Simulation summary

When an O atom (neighbours Ga at 1.87 Å (which has 4 O), Ga at 1.88 Å (4 O), Zn at 2.06 Å (4 O), In at 2.35 Å (6 O); 3.94 Å from the defect) at an O vacancy holding one H (charge +1; as H on metal; the missing O was bonded to 1 In and 2 Ga; nearest metals Ga at 1.7 Å, Ga at 2.2 Å, In at 2.3 Å, In at 3.0 Å and Zn at 3.4 Å) in amorphous phase of In-Ga-Zn-O with 2:1:1 cation stoichiometry is calculated with LAK ΔSCF on r²SCAN geometries (remark: not checked against measurements; a learned potential made the glass; without the cell's charged background, about 0.2 eV higher per unit of positive charge), the ΔBE(O 1s) relative to the O mean in the defect-free film is 0.54 eV.

We ran HSE06 ΔSCF on r²SCAN geometries on Na(Mg)-v(O) in magnesia (charge -1, atom: O with 5 Mg at 2.01 to 2.09 Å and 1 Na at 2.24 Å, 2.2 Å from the defect) (remark: such values missed their lab check) and found that its O 1s core-level shift relative to the perfect crystal is -0.80 eV.

We ran r²SCAN ΔSCF on HSE06 geometries on an O atom (bonded to 1 Ga at 1.85 Å, 2 Zn at 1.91 to 2.08 Å and 1 In at 2.40 Å; 2.4 Å from the defect's centre; 3.5 Å into the amorphous InGaZn4O7 from the interface) at an O vacancy (charge +2; 2.7 Å into the amorphous InGaZn4O7 from the interface) in a stack of amorphous HfO2 on an amorphous InGaZn4O7 substrate (remark: atoms' shifts narrowly missed their lab check; one small model of the interface; includes a wider rearrangement of the stack) and found that its O 1s chemical shift relative to the same atom in the absence of the defect is 0.29 eV.

When an O atom (bonded to 1 H at 0.98 Å and 2 Hf at 2.04 to 2.17 Å; bonded to the added H; 0.7 Å into the monoclinic HfO2 from the interface) at interstitial H (charge +1; 0.2 Å into the monoclinic HfO2 from the interface) in a stack of m-HfO2(001)/a-SiO2 heterostructure is calculated with r²SCAN ΔSCF on HSE06 geometries (remark: atoms' shifts narrowly missed their lab check; one small model of the interface), the O 1s chemical shift relative to the same atom in the absence of the defect is 2.29 eV.

We ran LAK ΔSCF on r²SCAN geometries on an O atom (of a hydroxyl; neighbours Zn at 2.01 Å (which has 4 O), Zn at 2.07 Å (5 O), In at 2.48 Å (5 O); H at 0.978 Å; 0.98 Å from the defect) at interstitial H (charge -1; as a hydroxyl; nearest metals Zn at 2.4 Å, Zn at 2.5 Å, Zn at 2.8 Å, Zn at 2.8 Å and Zn at 2.8 Å) in amorphous In-Zn-O with In:Zn = 1:1 (remark: a learned potential made the glass; it may ionize in a larger cell; metals trap two of the electrons, and in HSE06 such forms are almost never as stable as charge +1; without the cell's charged background, about 0.2 eV higher per unit of positive charge) and found that its ΔBE(O 1s) relative to the O mean in the defect-free film is 1.21 eV.

We ran HSE06 ΔSCF on an O atom (bonded to 2 Si at 1.62 Å with an angle of 128°; 2.2 Å from the defect's centre; 5.3 Å into the amorphous SiO2 from the interface) at a Si dangling bond (backed by three O) with added Cl (charge 0; 4.6 Å into the amorphous SiO2 from the interface) in a stack of SiO2 on Si0.75Ge0.25(110) strained to Si (remark: atoms' shifts narrowly missed their lab check; one small model of the interface) and found that its O 1s core-electron binding energy shift (ΔCEBE), zeroed at the interior average of the amorphous SiO2 film without the defect is 0.02 eV.

We ran PBEsol ΔSCF on r²SCAN+rVV10 geometries on a surface O atom (bonded to H and 2 La, and to Zr of the adsorbate; donating an H bond to O; level with the adsorbate-free surface's top heavy atom; one of 2 alike) beside the adsorbed product of the step O-H* + ZrCl4 → O-ZrCl3* + HCl on (0001) face of hexagonal-phase La2O3 after hydroxylation, with OH at an areal density of 10.0 nm⁻² (adsorbed at a surface density of 0.83 × 10¹⁴ per cm²) (remark: its lab check passed, but had no case like this; one of several forms of this termination; the surface is metastable, as it has a lower form; the substrate's O line converged slowly; the product may have lower forms; a little less sure, as it converged slowly) and found that its oxygen 1s core-electron binding energy shift (ΔCEBE) from the same level in the substrate is 2.31 eV.

We ran HSE06 ΔSCF on r²SCAN geometries on an O atom (neighbours Zn at 1.94 Å (which has 4 O), Zn at 2.02 Å (4 O), Zn at 2.13 Å (3 O), In at 2.15 Å (5 O); 2.59 Å from the defect) at an O vacancy (charge 0; the missing O was bonded to 1 In and 3 Zn; nearest metals Zn at 1.5 Å, Zn at 1.6 Å, Zn at 1.6 Å, In at 2.4 Å and Zn at 3.6 Å) in amorphous phase of In-Ga-Zn-O with 1:1:4 cation stoichiometry (remark: not checked against measurements; a learned potential made the glass) and found that its ΔBE(O 1s) relative to the O mean in the defect-free film is 0.02 eV.

When an O atom (neighbours Ga at 1.83 Å (which has 4 O), Ga at 1.87 Å (4 O), Zn at 2.07 Å (4 O)) in amorphous Ga-Zn-O with Ga:Zn = 1:1 (melt-quench model no. 6, without defects) is calculated with HSE06 ΔSCF on r²SCAN geometries (remark: not checked against measurements; a learned potential made the glass), the ΔBE(O 1s) relative to the O mean in the defect-free film is 0.33 eV.

We ran HSE06 ΔSCF on r²SCAN geometries on an O atom (of a hydroxyl; neighbours In at 2.22 Å (which has 6 O), In at 2.25 Å (6 O), In at 2.27 Å (6 O); H at 0.985 Å; 0.98 Å from the defect) at interstitial H (charge +1; as a hydroxyl; nearest metals In at 2.4 Å, In at 2.7 Å, In at 2.8 Å, In at 2.9 Å and In at 3.7 Å) in In2O3 with an amorphous structure (remark: a learned potential made the glass; without the cell's charged background, about 0.2 eV higher per unit of positive charge) and found that its ΔBE(O 1s) relative to the O mean in the defect-free film is 1.66 eV.

When an O atom (neighbours Ga at 1.83 Å (which has 4 O), Ga at 1.88 Å (5 O), Ga at 2.03 Å (5 O)) in Ga2O3 with an amorphous structure (melt-quench model no. 5, without defects) is calculated with HSE06 ΔSCF on r²SCAN geometries (remark: not checked against measurements; a learned potential made the glass), the ΔBE(O 1s) relative to the O mean in the defect-free film is -0.23 eV.

When Ca on Hf's site next to Sn on Hf's site in monoclinic HfO2 (P21/c) (charge -2, atom: O with 1 Sn at 1.97 Å, 1 Hf at 2.04 Å and 1 Ca at 2.23 Å, 2.0 Å from the defect) is calculated with PBEsol ΔSCF on r²SCAN geometries (remark: such values missed their lab check), the O 1s binding energy shift with respect to the corresponding site in the pristine bulk is -0.85 eV and the O 1s core-level shift with respect to the site-averaged pristine bulk value is -1.09 eV.

When an O atom (in a molecule with no bond to the surface; bonded to 2 H; accepting an H bond from O, donating 2 H bonds to O) of intact adsorbed H2O on TMS-functionalized α-cristobalite SiO2(101) with 2.4 O-TMS and 2.4 OH per nm² (adsorbed at a surface density of 0.61 × 10¹⁴ per cm²) is calculated with PBEsol ΔSCF on r²SCAN+rVV10 geometries (remark: not checked against measurements; one of several forms of this termination), the XPS chemical shift of O 1s vs. O bonded to 2 H in H2O(g) is -2.27 eV.

When an O atom (of a hydroxyl; neighbours Zn at 2.04 Å (which has 4 O), Ga at 2.15 Å (5 O), In at 2.31 Å (5 O); H at 0.967 Å; 0.97 Å from the defect) at interstitial H (charge -1; as a hydroxyl; nearest metals Zn at 2.5 Å, Zn at 2.6 Å, Ga at 2.7 Å, In at 2.7 Å and In at 2.8 Å) in amorphous In-Ga-Zn oxide (In:Ga:Zn = 5:1:6) is calculated with LAK ΔSCF on r²SCAN geometries (remark: a learned potential made the glass; it may ionize in a larger cell; metals trap two of the electrons, and in HSE06 such forms are almost never as stable as charge +1; includes a lasting rearrangement of the glass; without the cell's charged background, about 0.2 eV higher per unit of positive charge), the ΔBE(O 1s) relative to the O mean in the defect-free film is 1.66 eV.

When an O atom (bonded to 2 Al at 1.76 Å and 1 In at 2.15 Å; 4.3 Å from the defect's centre; 1.3 Å into the amorphous Al2O3 from the interface) at an In dangling bond (backed by two P and one O) (charge 0; spin moment 1 μB; 0.4 Å into the InP from the interface) in a stack of Al2O3-covered, indium-terminated InP(001) is calculated with r²SCAN ΔSCF on HSE06 geometries (remark: atoms' shifts narrowly missed their lab check; one small model of the interface; the mean of any spin-split line), the O 1s core-electron binding energy shift (ΔCEBE), zeroed at the interior average of the amorphous Al2O3 film without the defect is -0.27 eV.

We ran r²SCAN ΔSCF on HSE06 geometries on an O atom (bonded to 1 C at 1.43 Å and 1 Si at 1.62 Å with an angle of 137°; 2.6 Å from the defect's centre; 0.6 Å into the amorphous SiO2 from the interface at the C face (000-1) of 4H-SiC) at interstitial H (charge +1; 0.1 Å into the amorphous SiO2 from the interface at the C face (000-1) of 4H-SiC) in a stack of 4H-SiC substrate with its polar faces covered by nitrided SiO2 (remark: atoms' shifts narrowly missed their lab check; one small model of the interface) and found that its O 1s core-electron binding energy shift (ΔCEBE), zeroed at the interior average of the amorphous SiO2 film without the defect is 0.24 eV.